Calculated properties

At the PBE level, RhPtAl2 [P4/mmm] shows a heat of formation of -1.00 eV per atom.
According to optB88-vdW, VPtS4 [C2/m] (on the lattice of VPtSe4) has a near-Fermi-level density of states (DOS, window half-width ≈ 0.2 eV) of 0.452 states/eV per atom, a spin polarization near EF of 71.10 % and a maximum local spin moment of 1.203 Bohr magnetons.
According to PBE+D3(BJ), a sheet of Ca2ZnCl6 has an EA of 3.22 eV.
According to PBE, Zn₄HgS₅ [R3m, #160] ([0001], [112̄0] shear strain component = +3.6%) has a hole effective mass mh* harmonically averaged over directions of 0.458 m_e, an E_strain of 1.903 meV/atom and a shear stress τ of 0.784 GPa.
At the LAK level, Ba2TiSnO6 [P4/mmm] (on the lattice of Sr2TiSnO6) (remark: doubtful) shows a hole effective mass mh* harmonically averaged over directions of 1.293 m_e.
According to SevenNet-0 (machine-learned potential), Sn₂GeSi₃N₈ [Pm, #6] (-1.2% strain applied along the [001] axis) has an atomic volume of 12.9 Å³ per atom.
According to MACE-MPA-0 (machine-learned potential), SnCSi₆ [R3m, #160] has an atomic volume of 18.9 Å³ per atom.
According to PET-OMat-S (machine-learned potential), AlCuNiTi [P4mm, #99] has an atomic volume of 13.3 Å³ per atom.